Crystal	System	Functional	Remark	Result
Cl/Al(100) with 0.8 Cl atoms nm⁻² adsorbed on the originally clean surface	cell area 1.27 nm²	r2SCAN+rVV10	from a provisional projection	mean Cl-Al ICOHP (added Cl bonded to 2 Al) -3.75 eV; mean Cl-Al bond order ICOBI (added Cl bonded to 2 Al) 0.47
bare AlN(10-10) following chlorine adsorption, 8.6 × 10¹⁴ cm⁻² Cl added	cell area 0.93 nm²	r2SCAN+rVV10	a rebuilt layer, which a real surface needn't reach; from a provisional projection	mean Cl-Al ICOHP (added Cl bonded to 1 Al) -7.41 eV; mean Cl-Al bond order ICOBI (added Cl bonded to 1 Al) 0.87